Crystal & System & Functional & Remark & Result \\
\hline
gaseous RhCl3 & name: rhodium trichloride & G0W0@ωB97X-D3(BJ)//ωB97X-D3(BJ) & not checked against measurements; a ground state's spin is unsure & binding energy of occupied level 7, counted from the highest, with levels of like energy grouped 14.3 eV; binding energy of occupied level 8, counted from the highest, with levels of like energy grouped 25.1 eV; binding energy of occupied level 9, counted from the highest, with levels of like energy grouped 25.3 eV \\
the gas-phase reaction W(CO)5(PF3) → W(CO)4(PF3) + CO & - & a collision-limit estimate on CCSD(T)//PBE0-D3(BJ) & not checked against measurements & log10(k∞,max/s⁻¹) at 200 °C -2.2; log10(k∞,max/s⁻¹) at 300 °C 1.4; log10(k∞,max/s⁻¹) at 400 °C 3.9 \\